{"compound": "alpha-quartz SiO2", "space_group": "P3221", "system": "B substitutional on Si adjacent to a Sn substitutional on Si (B_Si–Sn_Si), charge -1, atom: B with 4 O at 1.46 to 1.48 Å, part of the defect", "method": "r²SCAN", "Bader charge of B (ground state) [e]": 2.41}
{"compound": "isolated system of one neutral strontium atom and one neutral lead atom", "system": "lowest electronic state found, classical scattering by the repulsive part of the potential, Pb striking Sr at rest, by laboratory energy", "method": "scalar-relativistic r2SCAN", "remark": "not checked against measurements", "nuclear stopping cross section (at 336 eV) [eV Å²]": 814, "nuclear stopping cross section (at 1009 eV) [eV Å²]": 1530, "nuclear stopping cross section (at 3365 eV) [eV Å²]": 2880, "nuclear stopping cross section (at 10094 eV) [eV Å²]": 4710}
{"compound": "gas-phase reaction of Ni(CO)3 with Si2H6 giving the oxidative-addition product Ni(SiH3)2(CO)3", "method": "PW6B95-D3(BJ)//ωB97X-D3(BJ)", "remark": "the same calculation in ωB97M-V missed its lab check on activation energies", "activation enthalpy at 298 K (from separated reactants, singlet path) [kJ/mol]": 9.1}
{"compound": "β-Si3N4(0001) with 6.0 NH2 and 6.0 NH per nm²", "system": "Hf atom (in C13H17HfO; bonded to O and 10 C, and to N of the surface) of the adsorbed product of the step N-H* + Hf(MeCp)2Me(OMe) → N-Hf(MeCp)2(OMe)* + CH4, coverage 0.67 per nm²", "method": "PBEsol ΔSCF on r2SCAN+rVV10 geometries", "remark": "its lab check passed, but had no case like this; its calibration, in a metal, may not carry over; the product may have lower forms; less sure for a transition metal in a compound", "core-level Hf 4f7/2 binding energy (from the vacuum level of the adsorbate-free surface, calibrated to one measured line) [eV]": 19.97}